First-principles data

Formula	Space group	System	Method	Remark	Lowest zone-centre optic mode frequency (negative when imaginary) [cm⁻¹]
C2H6N10O2	P-1	at a pressure of 2 GPa	r2SCAN+D3(BJ)	-	68.25
ScKTe2	P63/mmc	-	HSE06	-	30.27
Hf8Si	I4/mmm	-	MACE-MPA-0 (machine-learned potential)	-	54.15
MnCu2Pt2	R-3m	-	PBEsol	not the ground state	47.24